Simulation summary

At the LDA level, SrTiO3 (perovskite, 4 f.u. cell, 1 Ba in place of Sr) (film with +2% biaxial strain in the (110) plane, Pm symmetry, pseudocubic frame with a ≤ b) (remark: the same calculation in PBEsol on the r2SCAN+rVV10 structure missed its lab check; for one orientation of the dopants) shows an ε_∞,aa of 6.19, a clamped-ion permittivity along the b axis of 6.19 and an ε^∞_cc of 5.81. At the GGA-PBEsol level, rutile-phase TiO2 containing 2 Al in place of Ti and 1 vacant O site per 16 formula units ((101) film held at 50% of the full epitaxial strain for a SnO2 substrate, most favorable configuration found, space group P1, ideal rutile coordinate system) (remark: the same calculation in PBEsol on the r2SCAN+rVV10 structure missed its lab check; the rutile cell can't hold a distortion that may lower it; for one orientation of the dopants) shows an ε_∞,aa of 5.89, a clamped-ion permittivity along the b axis of 5.89 and an ε^∞_cc of 7.30. At the PBEsol on r²SCAN+rVV10 geometries level, SrTiO3 (perovskite, 4 f.u. cell, 3 Ba in place of Sr) (lowest arrangement found, (001) film clamped to the lattice of SrMoO3, space group Pm, pseudocubic axes a ≤ b) (remark: this method missed its lab check; for one orientation of the dopants) shows an ε_∞,aa of 6.12, a clamped-ion permittivity along the b axis of 6.12 and an ε^∞_cc of 5.86. At the PBEsol on r²SCAN+rVV10 geometries level, Ge-doped rutile TiO2 (1 Ge replacing Ti in 8 formula units) ((110) thin film at an equibiaxial strain of 0%, C2/m phase, axes of the rutile prototype with a ≤ b) (remark: this method missed its lab check; for one orientation of the dopants) shows an ε_∞,aa of 6.88, a clamped-ion permittivity along the b axis of 6.88 and an ε^∞_cc of 8.20. At the LDA level, SrTiO3 (perovskite, 8 f.u. cell, 4 Ca in place of Sr) (epitaxial (001) film, in-plane biaxial strain of -1%, single quasirandom supercell in space group Pm, a ≤ b in pseudocubic notation) (remark: the same calculation in PBEsol on the r2SCAN+rVV10 structure missed its lab check; for one orientation of the dopants) shows an ε_∞,aa of 6.26, a clamped-ion permittivity along the b axis of 6.31 and an ε^∞_cc of 5.95. At the GGA-PBEsol level, the Ruddlesden-Popper phase Sr5Ti4O13 (stress-free, space group Ccc2, the ideal Ruddlesden-Popper cell's axes a ≤ b) (remark: the same calculation in PBEsol on the r2SCAN+rVV10 structure missed its lab check) shows an ε_∞,aa of 5.86, a clamped-ion permittivity along the b axis of 5.86 and an ε^∞_cc of 5.67. At the LDA level, Ga-doped rutile TiO2 (3 Ga on Ti sites and 1 on interstitial sites per 12 f.u.) (most stable configuration found, cell and ions fully relaxed, P1 symmetry, ideal rutile axes (a ≤ b)) (remark: the same calculation in PBEsol on the r2SCAN+rVV10 structure missed its lab check; the rutile cell can't hold a distortion that may lower it) shows an ε_∞,aa of 6.05, a clamped-ion permittivity along the b axis of 6.05 and an ε^∞_cc of 7.00. According to GGA-PBEsol, rutile-phase TiO2 containing 2 Al in place of Ti and 1 vacant O site per 8 formula units (most stable configuration found, (101)-oriented film pseudomorphic on IrO2, P1 symmetry, axes of the ideal rutile cell) (remark: the same calculation in PBEsol on the r2SCAN+rVV10 structure missed its lab check) has an ε_∞,aa of 5.61, a clamped-ion permittivity along the b axis of 5.47 and an ε^∞_cc of 6.49. At the GGA-PBEsol level, rutile TiO2 with 2 Al for Ti and 1 O vacancy in 16 formula units (lowest arrangement found, (100) film at 0% biaxial strain, space group Cm, the ideal rutile cell's axes) (remark: the same calculation in PBEsol on the r2SCAN+rVV10 structure missed its lab check; functionals give different space groups) shows an ε_∞,aa of 6.16, a clamped-ion permittivity along the b axis of 6.16 and an ε^∞_cc of 7.55. At the GGA-PBEsol level, perovskite SrTiO3 with 1 Ba for Sr in 8 formula units (stress-free, space group R3, pseudocubic axes a ≤ b ≤ c) (remark: the same calculation in PBEsol on the r2SCAN+rVV10 structure missed its lab check; its symmetry isn't settled) shows an ε_∞,aa of 6.16, a clamped-ion permittivity along the b axis of 6.16 and an ε^∞_cc of 6.16. At the LDA level, Al-doped anatase TiO2 with 1 Al on the Ti sublattice and 1 H at interstitial sites per 16 f.u. (most stable configuration found, fully relaxed cell, P1 symmetry, ideal anatase axes with a ≤ b) (remark: the same calculation in PBEsol on the r2SCAN+rVV10 structure missed its lab check) shows an ε_∞,aa of 6.61, a clamped-ion permittivity along the b axis of 6.53 and an ε^∞_cc of 5.98. At the GGA-PBEsol level, TiO2 in the rutile structure with Ti partially replaced by Ga and Sb (1 and 1, respectively, in 8 formula units) (most stable configuration found, fully relaxed cell, orthorhombic Imm2, parent rutile axes with a ≤ b) (remark: the same calculation in PBEsol on the r2SCAN+rVV10 structure missed its lab check) shows an ε_∞,aa of 6.31, a clamped-ion permittivity along the b axis of 6.31 and an ε^∞_cc of 7.41. According to GGA-PBEsol, rutile TiO2 with 1 Gd for Ti and 1 F for O in 8 formula units (lowest arrangement found, stress-free, space group P1, the ideal rutile cell's axes a ≤ b) (remark: the same calculation in PBEsol on the r2SCAN+rVV10 structure missed its lab check) has an ε_∞,aa of 5.60, a clamped-ion permittivity along the b axis of 5.57 and an ε^∞_cc of 6.44. At the LDA level, Ca-doped anatase TiO2 with 1 Ca on the Ti sublattice and 2 H at interstitial sites per 8 f.u. (most stable configuration found, fully relaxed cell, P1 symmetry, ideal anatase axes with a ≤ b) (remark: the same calculation in PBEsol on the r2SCAN+rVV10 structure missed its lab check) shows an ε_∞,aa of 6.05, a clamped-ion permittivity along the b axis of 5.86 and an ε^∞_cc of 5.49. According to LDA, Ca-doped anatase TiO2 with 1 Ca on the Ti sublattice and 2 H at interstitial sites per 16 f.u. (most stable configuration found, fully relaxed cell, C2 symmetry, ideal anatase axes with a ≤ b) (remark: the same calculation in PBEsol on the r2SCAN+rVV10 structure missed its lab check) has an ε_∞,aa of 6.36, a clamped-ion permittivity along the b axis of 6.36 and an ε^∞_cc of 5.90. According to PBEsol on r²SCAN+rVV10 geometries, anatase TiO2 co-doped with 1 Pb and 2 Ta on Ti sites per 8 formula units (most stable configuration found, fully relaxed cell, P2 symmetry, ideal anatase axes with a ≤ b) (remark: this method missed its lab check) has an ε_∞,aa of 5.98, a clamped-ion permittivity along the b axis of 5.98 and an ε^∞_cc of 5.50. According to LDA, rutile-phase TiO2 containing 2 Bi in place of Ti and 1 vacant O site per 16 formula units (lowest-energy config. found, stress = 0, SG Cm, ideal rutile axes, a ≤ b) (remark: the same calculation in PBEsol on the r2SCAN+rVV10 structure missed its lab check; the rutile cell can't hold a distortion that may lower it) has an ε_∞,aa of 7.36, a clamped-ion permittivity along the b axis of 7.36 and an ε^∞_cc of 8.52. At the GGA-PBEsol level, rutile TiO2 ((001) film at -2% biaxial strain, space group P42/mnm, the ideal rutile cell's axes a ≤ b) (remark: the same calculation in PBEsol on the r2SCAN+rVV10 structure missed its lab check) shows an ε_∞,aa of 7.56, a clamped-ion permittivity along the b axis of 7.56 and an ε^∞_cc of 8.71. According to PBEsol on r²SCAN+rVV10 geometries, a coherent rutile TiO2/SnO2 multilayer with periodic (001) stacking (1 and 3 cation planes in turn, stress-free, space group Cmmm, the ideal rutile cell's axes a ≤ b) (remark: this method missed its lab check) has an ε_∞,aa of 4.97, a clamped-ion permittivity along the b axis of 4.97 and an ε^∞_cc of 5.58. According to LDA, LaScO3 perovskite (epitaxial (110) film, in-plane biaxial strain of -2%, orthorhombic Pnma, pseudocubic cell with a ≤ b) (remark: the same calculation in PBEsol on the r2SCAN+rVV10 structure missed its lab check) has an ε_∞,aa of 5.15, a clamped-ion permittivity along the b axis of 5.15 and an ε^∞_cc of 5.02. According to PBEsol on r²SCAN+rVV10 geometries, anatase-type TiO2 containing 1 oxygen vacancy and 2 Ti-site Y for every 16 formula units (most stable configuration found, fully relaxed cell, P1 symmetry, ideal anatase axes with a ≤ b) (remark: this method missed its lab check; the anatase cell is probably only metastable) has an ε_∞,aa of 6.14, a clamped-ion permittivity along the b axis of 5.85 and an ε^∞_cc of 5.59. According to LDA, rutile TiO2 ((001) film of I-4 symmetry, in-plane lattice interpolated 50% of the way from unstrained to SnO2, rutile prototype axes a ≤ b) (remark: the same calculation in PBEsol on the r2SCAN+rVV10 structure missed its lab check; its symmetry isn't settled) has an ε_∞,aa of 7.08, a clamped-ion permittivity along the b axis of 7.08 and an ε^∞_cc of 8.86. According to PBEsol on r²SCAN+rVV10 geometries, perovskite SrTiO3 with 5 Ca for Sr in 8 formula units (one quasi-random cell, stress-free, space group Pm, pseudocubic axes a ≤ b ≤ c) (remark: this method missed its lab check) has an ε_∞,aa of 6.24, a clamped-ion permittivity along the b axis of 6.09 and an ε^∞_cc of 6.17. According to GGA-PBEsol, rutile TiO2 (coherent (101) epitaxy on MoO2, film symmetry P1, in the basis of the undistorted rutile cell) (remark: the same calculation in PBEsol on the r2SCAN+rVV10 structure missed its lab check) has an ε_∞,aa of 6.20, a clamped-ion permittivity along the b axis of 6.45 and an ε^∞_cc of 8.29.